{"formula": "Rh(acac)(cod)/NH3 thermal ALD of Rh on the Rh(111) substrate with an added H2 step at the end of each cycle", "case": "doses: 10 Pa for 2 s then 100 Pa for 10 s then 100 Pa for 10 s, with 5 s purges, acac: acetylacetonate, cod: 1,5-cyclooctadiene", "xc": "a mean-field microkinetic model on rev-vdW-DF2 (worse than guessing on published processes)", "remark": "this model missed its lab check; the model has no sink for the precursor's carbon, so any that stays limits growth; self-limited growth, with solid C favoured", "net GPC (Rh, 300 °C) [atoms/nm²]": 0.31}